{"formula": "amorphous In-Zn oxide (In:Zn = 1:5)", "case": "Zn atom (bonded to 4 O; 2.28 Å from the defect) at interstitial H (charge +1; as a hydroxyl; nearest metals Zn at 2.2 Å, Zn at 2.3 Å, Zn at 2.4 Å, Zn at 2.5 Å and Zn at 2.6 Å)", "xc": "r2SCAN", "remark": "not checked against measurements; a learned potential made the glass; without the cell's charged background, about 0.2 eV higher per unit of positive charge; with the core hole its sign may differ", "Zn 1s binding energy shift without final-state effects, relative to the Zn average in the defect-free film [eV]": 0.15, "Zn 1s BE shift (initial state only, same atom, defective minus pristine) [eV]": 0.18}